Simulation summary

Q: What does r2SCAN give for orthorhombic Pca2₁ ZrO2 ((101) film, -1% biaxial strain, homogeneous switching with exchange of the polar and spacer layers) (remark: the same calculation in r2SCAN+rVV10 missed its lab check; another path to the same state is lower; real films switch at far lower fields)?
A: The intrinsic coercive field from the path's steepest slope (forward) is 9.2 MV/cm and the intrinsic coercive field from the path's steepest slope (backward) is 9.1 MV/cm.